Calculated properties

transition-state theory on HSE06-D3(BJ)//r²SCAN+rVV10 gives the reaction HfCl4 → HfCl3* + Cl* at a full inhibitor layer of butyl(dimethylamino)dimethylsilane (bound by SiMe2(nBu)(NMe2) + H* → SiC6H15* + C2H7N; 2.5 per nm²), less one molecule per cell, on a-HfO2 with a surface OH coverage of 6.7 per nm² (1.19 nm² supercell, gas pressure 10 Pa) (remark: not checked against measurements; an unconfirmed saddle; one patch of a glass that a learned potential made; the product can fall back, so it assumes a further step that takes 1 s; with estimated vibrations) a log10 of the net rate per site in s⁻¹, ignoring competing reactions (150 °C) of -5.8, a log10 of the net rate per site in s⁻¹, ignoring competing reactions (250 °C) of -4.1 and a log10 of the net rate per site in s⁻¹, ignoring competing reactions (350 °C) of -3.6. transition-state theory on rev-vdW-DF2//r²SCAN+rVV10 predicts that the reaction C4H10N* → C4H9N + H* at a full inhibitor layer of butylamine (bound by BuNH2 → C4H10N* + ½ H2; 2.5 per nm²) on bare Ru(0001) (1.57 nm² cell) (remark: r2SCAN+rVV10 missed its lab check on layers' densities and losses; faster ways of decomposing weren't searched; the loss may only thin the layer) has a log10 of the net rate per site in s⁻¹, ignoring competing reactions (150 °C) of 1.2, a log10 of the net rate per site in s⁻¹, ignoring competing reactions (250 °C) of 4.7, a log10 of the net rate per site in s⁻¹, ignoring competing reactions (350 °C) of 7.0 and a log10 of the net rate per site in s⁻¹, ignoring competing reactions (450 °C) of 8.6. transition-state theory on rev-vdW-DF2//r²SCAN+rVV10 gives the reaction AlEt3 → C6H14Al* + H* (by C-H scission; AlEt3 = triethylaluminium) at a full inhibitor layer of aniline (bound by aniline → C6H6N* + ½ H2; 2.7 per nm²) on bare (110) face of tungsten (1.48 nm² supercell, gas pressure 10 Pa) (remark: not checked against measurements; an unconfirmed saddle; assumes that the H is carried off; the inhibitors move aside, over an unknown barrier; with estimated vibrations) a log10 of the net rate per site in s⁻¹, ignoring competing reactions (150 °C) of -7.6, a log10 of the net rate per site in s⁻¹, ignoring competing reactions (250 °C) of -6.8 and a log10 of the net rate per site in s⁻¹, ignoring competing reactions (350 °C) of -6.2. transition-state theory on optB88-vdW//r²SCAN+rVV10 predicts that the reaction Ru(acac)2(CO)2 → C12H13O6Ru* + H* (by C-H scission, with the H going to the surface's N; Ru(acac)2(CO)2 = bis(acetylacetonato)dicarbonylruthenium) at a full inhibitor layer of bis(dimethylamino)dimethylsilane (bound by SiMe2(NMe2)2 → SiC4H12N* + C2H6N*; 1.1 per nm²), less one molecule per cell, on bare TiN(100) (1.78 nm² cell, gas at 10 Pa) (remark: not checked against measurements; the product can fall back, so it assumes a further step that takes 1 s; with estimated vibrations) has a log10 of the net rate per site in s⁻¹, ignoring competing reactions (150 °C) of -13.2, a log10 of the net rate per site in s⁻¹, ignoring competing reactions (250 °C) of -10.8 and a log10 of the net rate per site in s⁻¹, ignoring competing reactions (350 °C) of -9.1. transition-state theory on r²SCAN+rVV10 gives the reaction O-H* + GaCl3 → O-GaCl2* + HCl at a full inhibitor layer of (dimethylamino)trimethylsilane (bound by SiMe3(NMe2) + H* → SiC3H9* + C2H7N; 2.8 per nm²) on a-SiO2 with a surface OH coverage of 4.1 per nm² (1.45 nm² supercell, gas pressure 10 Pa) (remark: not checked against measurements; includes a rearrangement of the surface; one patch of a glass that a learned potential made; the slab has a lower form; with estimated vibrations) a log10 of the net rate per site in s⁻¹, ignoring competing reactions (150 °C) of -1.7, a log10 of the net rate per site in s⁻¹, ignoring competing reactions (250 °C) of -1.6 and a log10 of the net rate per site in s⁻¹, ignoring competing reactions (350 °C) of -1.5. transition-state theory on r²SCAN+rVV10 predicts that the reaction [C6H6N]* + Ru(acac)2(CO)2 → acac* + [C6H6N]Ru(acac)(CO)2 (Ru(acac)2(CO)2 = bis(acetylacetonato)dicarbonylruthenium) at a full inhibitor layer of aniline (bound by aniline → C6H6N* + ½ H2; 5.4 per nm²) on bare Cu(111) (1.48 nm² cell, gas at 10 Pa) (remark: not checked against measurements; a surface atom is drawn up, over an unknown barrier; from a constrained structure, not a true saddle; the final products' energy is unknown; with estimated vibrations) has a log10 of the net rate per site in s⁻¹, ignoring competing reactions (150 °C) of -35.2, a log10 of the net rate per site in s⁻¹, ignoring competing reactions (250 °C) of -28.9 and a log10 of the net rate per site in s⁻¹, ignoring competing reactions (350 °C) of -24.6.